Calculated properties

Q: What does SevenNet-l3i5 (machine-learned potential) give for CsRb3S2 (P-4m2) (remark: without LO-TO splitting)?
A: The highest-frequency Γ mode without LO–TO splitting is 159 cm⁻¹.

Task: estimate the WC result for YFe₂Ga₂C (No. 123) (under biaxial strain of +3% in the (001) plane).
Answer: theoretical band gap 0.00 eV

Q: What does DFT (r2SCAN) give for TaNb₂Rh₃ (No. 123)?
A: The formation energy per atom is -0.47 eV/atom.

Q: What does hybrid DFT (HSE06) give for Ba2WO4 (I4/mmm)?
A: The formation energy per atom is -2.40 eV/atom.

Task: estimate the hybrid DFT (HSE06) result for NbW2TiC4 (Cmm2).
Answer: cell volume per atom 10.6 Å^3/atom

Task: estimate the DFT (r2SCAN) result for LaTiAu₂Zn (No. 119).
Answer: lowest zone-centre optic mode frequency (negative when imaginary) 74.98 cm⁻¹

Task: estimate the hybrid DFT (HSE06) result for KLuO₂ (No. 194).
Answer: theoretical lowest direct band-gap energy E_dir 5.442 eV

Q: What does DFT-PBEsol give for orthorhombic Ag₃Sn (under biaxial strain of -1% in the (001) plane)?
A: The lowest zone-centre optic mode frequency (negative when imaginary) is 61.17 cm⁻¹.